First-principles data

According to r2SCAN-L, Al₂As₃In₂N (Amm2) has a density of states within about 0.4 eV of the Fermi level of 0.180 states/eV per atom.
According to DFT-PBEsol, a neutral Si-site vacancy (site 5 of 5) in C₃Ge₈Si₅ (Cm) (supercell size: 48 atoms) has a density of states within about 0.4 eV of the Fermi level of 0.221 states/eV per atom.